DFT results

MgIrIn in Pmmm, (101) surface / r2SCAN / work function 4.2 eV
GeO24Pb23(010) surface in Amm2 / r²SCAN+rVV10 / surface energy 0.7 J/m²
8H-CSi / r²SCAN+rVV10 / density 3.23 g/cm³ / energy above competing phases -324 meV/atom / cohesive energy 6.59 eV/atom [expt.: CSi (6H, P63mc): density 3.21 g/cm³ (calculated from cell, X-ray); CSi (phase not stated): cohesive energy 6.34 eV per atom]
Ca2Sb2O7 in Fd-3m / r²SCAN+rVV10 / shear modulus 106 GPa / Young's modulus 262 GPa
Ca2Mg7(11-29) surface in R-3m / r2SCAN / surface energy 0.7 J/m²
Sr3MgGa8(SeO3)16 in P1 / HSE06 / computed band gap with spin-orbit coupling 5.63 eV / density 4.54 g/cm³ / energy above competing phases 14 meV/atom
Mo2O9Zn3 in P21/m / r²SCAN+U / shear modulus 28 GPa / Young's modulus 71 GPa
GeSSe in I212121 / HSE06 / computed least direct gap 3.01 eV / computed band gap with spin-orbit coupling 2.86 eV
CGaHf3(150) surface in Cmcm / r2SCAN / work function 3.6 eV
Cu2ZnSiTe2Se2 in C2 / a search for surface states (r²SCAN) / computed reach of empty surface states into the gap 0.00 eV / computed reach of filled surface states into the gap 0.00 eV / computed part of the gap that surface states fill 0.00 eV
P2S7Zr(111) surface in Fddd / r²SCAN+rVV10 / surface energy 0.2 J/m²
FeGe3Mn4(0001) surface in P-31m / r2SCAN / adsorption energy of H by r2SCAN -0.53 eV / adsorption energy of O by r2SCAN -0.48 eV / adsorption energy of H less that of O by r2SCAN -0.05 eV